DFT results

Crystal	Symmetry	Theory	Result
orthorhombic CaNiSb	Pnma	r2SCAN meta-GGA	average Bader charge of Ca 1.35 e; average Bader charge of Ni -0.48 e; average Bader charge of Sb -0.88 e
monoclinic Rb3LiTl4Cl8	C2/m	r²SCAN+rVV10	average Bader charge of Rb 0.84 e; average Bader charge of Li 0.94 e; average Bader charge of Tl 0.72 e; average Bader charge of Cl -0.80 e
cubic Na10SrSn12	I-43m	r2SCAN meta-GGA	average Bader charge of Na 0.81 e; average Bader charge of Sr 1.28 e; average Bader charge of Sn -0.78 e
orthorhombic La3Mg	Imm2	r2SCAN meta-GGA	average Bader charge of La 0.19 e; average Bader charge of Mg -0.56 e
triclinic C22H20F12HgN4P2	P-1	r²SCAN+rVV10	average Bader charge of N -1.30 e; average Bader charge of H 0.10 e; average Bader charge of Hg 0.76 e; average Bader charge of C 0.20 e; average Bader charge of P 4.00 e; average Bader charge of F -0.83 e
hexagonal Mg3Ru2CuSn3	P-62m	r2SCAN meta-GGA	average Bader charge of Mg 1.57 e; average Bader charge of Ru -1.21 e; average Bader charge of Cu -1.55 e; average Bader charge of Sn -0.25 e
monoclinic Ca3V5O12	C2/c	r²SCAN+U	average Bader charge of Ca 1.61 e; average Bader charge of V 2.05 e; average Bader charge of O -1.26 e
RbCuHg2I6	P1	r²SCAN+rVV10	average Bader charge of Rb 0.84 e; average Bader charge of Cu 0.39 e; average Bader charge of Hg 0.44 e; average Bader charge of I -0.35 e
LiCa3Si2N5	C2/c	r2SCAN meta-GGA	average Bader charge of Li 0.88 e; average Bader charge of Ca 1.47 e; average Bader charge of Si 3.11 e; average Bader charge of N -2.30 e
tetragonal ZrCo2Cu	P4/mmm	r2SCAN meta-GGA	average Bader charge of Zr 1.49 e; average Bader charge of Co -0.51 e; average Bader charge of Cu -0.47 e
monoclinic C8H6S2	P21/c	r²SCAN+rVV10	average Bader charge of C -0.13 e; average Bader charge of H 0.09 e; average Bader charge of S 0.25 e
tetragonal Ag2Zn9Al	P4/mmm	r2SCAN meta-GGA	average Bader charge of Ag -0.34 e; average Bader charge of Zn -0.02 e; average Bader charge of Al 0.82 e
ZrSnSe4	Pmn21	r²SCAN+rVV10	average Bader charge of Zr 2.06 e; average Bader charge of Sn 1.36 e; average Bader charge of Se -0.86 e
Rb6Sn3Cl14	P3	r²SCAN+rVV10	average Bader charge of Rb 0.87 e; average Bader charge of Sn 1.57 e; average Bader charge of Cl -0.71 e
Bi2Pd(SeO3)4	P21/c	r2SCAN meta-GGA	average Bader charge of Bi 2.12 e; average Bader charge of Pd 0.95 e; average Bader charge of Se 2.07 e; average Bader charge of O -1.12 e
monoclinic SrPdGa	P21/c	r2SCAN meta-GGA	average Bader charge of Sr 1.37 e; average Bader charge of Pd -1.08 e; average Bader charge of Ga -0.28 e
tetragonal USnTe	P4/nmm	r²SCAN+rVV10	average Bader charge of U 1.52 e; average Bader charge of Sn -0.49 e; average Bader charge of Te -1.03 e
orthorhombic Li2ZrSe2S	Immm	r2SCAN meta-GGA	average Bader charge of Li 0.90 e; average Bader charge of Zr 2.13 e; average Bader charge of Se -1.26 e; average Bader charge of S -1.41 e
hexagonal Zr6NiSb2	P-62m	r2SCAN meta-GGA	average Bader charge of Zr 0.98 e; average Bader charge of Ni -2.17 e; average Bader charge of Sb -1.85 e
rhombohedral Cs4AcU3Se8	R-3m	r²SCAN+rVV10	average Bader charge of Cs 0.77 e; average Bader charge of Ac 1.98 e; average Bader charge of U 1.85 e; average Bader charge of Se -1.32 e
trirutile magnesium tantalate	-	r2SCAN meta-GGA	average Bader charge of Mg 1.77 e; average Bader charge of Ta 3.07 e; average Bader charge of O -1.32 e
orthorhombic SrIr2Ga2	Fddd	r2SCAN meta-GGA	average Bader charge of Sr 1.46 e; average Bader charge of Ir -1.14 e; average Bader charge of Ga 0.41 e
Cs2UI2Cl4	I4/mmm	r²SCAN+U	average Bader charge of Cs 0.88 e; average Bader charge of U 2.30 e; average Bader charge of I -0.64 e; average Bader charge of Cl -0.70 e
Pb2AcUS6	R3	r²SCAN+rVV10	average Bader charge of Pb 1.11 e; average Bader charge of Ac 2.11 e; average Bader charge of U 2.21 e; average Bader charge of S -1.09 e
monoclinic ordered Bi2Se2.5S0.5	C2/m	r²SCAN+rVV10	average Bader charge of Bi 1.15 e; average Bader charge of Se -0.72 e; average Bader charge of S -0.97 e
tetragonal Pd7GaTe2	I4/mmm	r2SCAN meta-GGA	average Bader charge of Pd -0.17 e; average Bader charge of Ga 0.69 e; average Bader charge of Te 0.23 e
monoclinic Y2Au6In	C2/m	r2SCAN meta-GGA	average Bader charge of Y 1.81 e; average Bader charge of Au -0.71 e; average Bader charge of In 0.65 e
K(H2SeO3)(HSeO3)	P21/c	r²SCAN+rVV10	average Bader charge of K 0.88 e; average Bader charge of H 0.65 e; average Bader charge of Se 2.08 e; average Bader charge of O -1.16 e
Cs2NaInI6	Fm-3m	r²SCAN+rVV10	average Bader charge of Cs 0.86 e; average Bader charge of Na 0.86 e; average Bader charge of In 1.28 e; average Bader charge of I -0.64 e
monoclinic NaTlGaI3	P21/m	r²SCAN+rVV10	average Bader charge of Na 0.86 e; average Bader charge of Tl 0.60 e; average Bader charge of Ga 0.45 e; average Bader charge of I -0.63 e
monoclinic TaNi2Se2S	P21/m	r²SCAN+rVV10	average Bader charge of Ni 0.15 e; average Bader charge of Ta 1.69 e; average Bader charge of Se -0.64 e; average Bader charge of S -0.72 e
SrCa2Mg2	P4/mbm	r2SCAN meta-GGA	average Bader charge of Sr 1.11 e; average Bader charge of Ca 1.10 e; average Bader charge of Mg -1.66 e